| formula | space group | theory | remark | elastic constant C$_{44}$ [GPa] | Hill-averaged Poisson ratio | longitudinal wave velocity of the polycrystalline aggregate [km/s] | polycrystalline transverse sound velocity [km/s] | Debye temperature from elastic constants [K] |
|---|---|---|---|---|---|---|---|---|
| BaGa2ZrO6 | P4/mmm | PET-OMat-S (machine-learned potential) | - | 90.80 | 0.272 | 6.567 | 3.675 | 535.6 |
| GaAlBi$_{2}$ | P-4m2, No. 115 | optB88-vdW | doubtful | 22.13 | 0.285 | 3.098 | 1.699 | 174.6 |